We ran r²SCAN+rVV10 on magnesium-doped wurtzite BeO (50% of cation sites) (relaxed lattice parameters and positions (zero stress), one Be24Mg24O48 SQS, no configurational averaging) (remark: not checked against measurements) and found that its static permittivity perpendicular to c (at fixed strain) is 7.46, its static permittivity along c (at fixed strain) is 9.89, its optical permittivity perpendicular to c is 2.90 and its optical permittivity along c is 2.94.
When wurtzite GaN with Sc on 50% of the cation sites ((0001) film at 0% biaxial strain, one quasi-random Ga24Sc24N48 cell) is calculated with LDA (remark: not checked against measurements), the static permittivity perpendicular to c (at fixed strain) is 11.50 and the static permittivity along c (at fixed strain) is 16.61.
We ran GGA-PBEsol on wurtzite AlN doped with O (6.25% of anion sites), charge-compensated by cation vacancies (2.08% of cation sites) ((0001) film under -1% biaxial epitaxial strain, Al47N45O3 cell) (remark: not checked against measurements) and found that its static permittivity perpendicular to c (at fixed strain) is 7.90 and its static permittivity along c (at fixed strain) is 9.63.
When wurtzite-structure GaN containing 8.33 at.% magnesium and 8.33 at.% titanium relative to total cations ((0001) film, in-plane biaxial strain +2%, a single quasi-random Ga40Mg4Ti4N48 configuration) is calculated with LDA (remark: not checked against measurements), the static permittivity perpendicular to c (at fixed strain) is 11.12 and the static permittivity along c (at fixed strain) is 12.83.
We ran r²SCAN+rVV10 on boron-doped wurtzite Al0.67Sc0.33N (8.33% of cation sites) ((0001) film, in-plane biaxial strain +1%, a single quasi-random Al28Sc16B4N48 configuration) (remark: not checked against measurements) and found that its static permittivity perpendicular to c (at fixed strain) is 10.23 and its static permittivity along c (at fixed strain) is 17.29.
We ran r²SCAN on wurtzite-structure AlN containing 8.33 at.% strontium and 8.33 at.% tin relative to total cations (relaxed lattice parameters and positions (zero stress), one Al40Sr4Sn4N48 SQS, no configurational averaging) and found that its static permittivity perpendicular to c (at fixed strain) is 8.93 and its static permittivity along c (at fixed strain) is 11.10.
When magnesium-doped wurtzite ZnO (66.7% of cation sites) ((0001) film, in-plane biaxial strain 0%, a single quasi-random Mg32Zn16O48 configuration) is calculated with LDA (remark: not checked against measurements), the static permittivity perpendicular to c (at fixed strain) is 6.37 and the static permittivity along c (at fixed strain) is 7.56.
We ran LDA on wurtzite-structure Al0.75Sc0.25N containing 2.08 at.% calcium and 2.08 at.% silicon relative to total cations (relaxed lattice parameters and positions (zero stress), one Al34Sc12SiCaN48 SQS, no configurational averaging) and found that its static permittivity perpendicular to c (at fixed strain) is 9.54 and its static permittivity along c (at fixed strain) is 12.65.